{"compound": "Al7P4Sb2As", "space_group": "P1, #1", "method": "revTPSS", "formation energy [eV/atom]": -0.4}
{"compound": "LiFeTi2O6", "space_group": "R3", "method": "PBEsol", "remark": "not the ground state", "hole mass (harmonic mean over directions) [m_e]": 2.323, "shear modulus (Hill average) [GPa]": 72.03, "Young's modulus (Hill average) [GPa]": 187.3, "elastic constant C11 [GPa]": 290.4, "elastic constant C12 [GPa]": 129.3, "elastic constant C13 [GPa]": 82.84}
{"compound": "TaFe", "space_group": "Pm-3m", "method": "r2SCAN", "density of states within about 0.2 eV of the Fermi level [states/eV per atom]": 0.631, "mean Fermi velocity [10⁵ m/s]": 5.055, "spin polarisation near the Fermi level [%]": 66.92, "largest spin moment on one atom [μB]": 1.461, "orbital moment of the most magnetic element [μB]": 0.037}
{"compound": "Mg13Ag2", "space_group": "P-1, #2", "system": "In atom occupying an Ag lattice site (In_Ag), 1 in 6", "method": "PBEsol+D3(BJ)", "remark": "doubtful: it includes the strain energy of another functional's geometry", "substitution energy [eV]": 0.2}